* Bi3InSe6 in P21/m, (010) surface, 4.1 Å film: DFT-r2SCAN (remark: doubtful: it includes the strain energy of another functional's geometry) surface energy σ 0.18 J/m²
* La2AgAs in Cmcm, (110) surface, 8.0 Å film: PET-MAD-S 1.6 (machine-learned potential) surface energy σ 0.86 J/m²
* Ta3WMo2 intermetallic in P4/mmm, tetragonal, (101) face, 9.1 Å film: EAM (force field) surface energy σ 2.57 J/m²
* SrPtAuAl5 in Imm2, (100) surface, 10.3 Å film: r2SCAN+D3(BJ)-ATM surface energy σ 1.39 J/m²